Computed values

A substitutional tungsten impurity at the vanadium site (site 3 of 5) in monoclinic C2 Ga1 V1 (space group Cm, No. 8) (20% W-doped) was studied in PBEsol, where its lattice constant a equals 26.03 Å, its lattice constant b equals 3.300 Å, its lattice constant c equals 5.604 Å, its mean distance from the doped site to its 4 nearest neighbours equals 1.975 Å and its change in volume per atom equals 1.623 %.
Within r²SCAN, a sheet of LiC12 (space group P6/mmm) (2 layers) (remark: doubtful: it includes the strain energy of another functional's geometry) is found to have a cleavage energy of 0.12 J/m2.